Computed values

An isolated sheet of S2W (two layers, turned 180°, S over a hollow) was studied in hybrid DFT (HSE06), where its calculated lowest direct band-gap energy E_dir equals 2.370 eV.
Within optB86b-vdW, an isolated sheet of MoS2 (two layers, parallel, S over S) is found to have a calculated lowest direct band-gap energy E_dir of 1.776 eV.